Simulation summary

compound, space group, theory, refractive index at long wavelengths, electronic permittivity, refractive index at 589 nm, birefringence at long wavelengths, birefringence at 589 nm, Abbe number
HfIn2I2Br4, "C2/m, monoclinic", r2SCAN+rVV10 shifted to the HSE06 gap, 2.29, 5.24, 2.44, 0.027, 0.031, 10